| formula | space group | case | functional | result |
|---|---|---|---|---|
| KBaFe$_4$As$_4$ | C2/m | biaxially strained by +1.5% in the (100) plane | MACE-MPA-0 (machine-learned potential) | elastic strain energy 2.412 meV/atom; average in-plane normal stress (+ tensile, − compressive) 1.280 GPa |
| Sn2SSe | Pmn21 | -2% biaxial strain in the (010) plane | DFT (LDA) | elastic strain energy 6.206 meV/atom; average in-plane normal stress (+ tensile, − compressive) -2.134 GPa |
| GaAlAsBi | I2$_1$2$_1$2$_1$ | biaxially strained by +1% in the (001) plane | DFT-PBEsol | elastic strain energy 1.255 meV/atom; average in-plane normal stress (+ tensile, − compressive) 0.781 GPa |
| PbSn$_4$S$_5$ | I4/mmm | +2% strain applied along the [110] axis | MACE-MPA-0 (machine-learned potential) | elastic strain energy 3.233 meV/atom; uniaxial tensile stress (negative in compression) 1.979 GPa |
| RuNiSi2 | P21 | -3.6% biaxial strain in the (001) plane | PET-OMat-S+D3(BJ) (machine-learned potential) | elastic strain energy 38.51 meV/atom; average in-plane normal stress (+ tensile, − compressive) -15.19 GPa |
| Ba2ZnWO6 | Fm-3m | -2.4% uniaxial strain along [110] | DFT-PBEsol | elastic strain energy 4.559 meV/atom; uniaxial tensile stress (negative in compression) -4.527 GPa |
| ZrSi$_2$O$_6$ | C222 | (010) in-plane biaxial strain of +4.5%, no out-of-plane cell relaxation | rigid-ion Morse (force field) | elastic strain energy 49.03 meV/atom; average in-plane normal stress (+ tensile, − compressive) 9.177 GPa |
| LiLa$_2$TaO$_6$ | P2$_1$/c | biaxially strained by -2% in the (001) plane | DFT-PBEsol | elastic strain energy 5.879 meV/atom; average in-plane normal stress (+ tensile, − compressive) -3.566 GPa |
| AsSbSTe$_2$ | - | isolated sheet, biaxial in-plane strain ε = +1% | DFT-PBE | elastic strain energy 1.743 meV/atom; average in-plane stress (tensile positive) 0.927 N/m |
| MgZnO2 | P-4m2 | +2.4% biaxial strain in the (100) plane, other dimensions held | DFT (LDA) | elastic strain energy 12.75 meV/atom; average in-plane normal stress (+ tensile, − compressive) 6.970 GPa |
| GaAlO$_3$ | Cm | biaxially strained by -1% in the (001) plane | DFT-PBEsol | elastic strain energy 2.289 meV/atom; average in-plane normal stress (+ tensile, − compressive) -3.489 GPa |
| B20 CoSi | - | biaxially strained by +1.5% in the (001) plane | GFN1-xTB (tight binding) | elastic strain energy 5.243 meV/atom; average in-plane normal stress (+ tensile, − compressive) 4.709 GPa |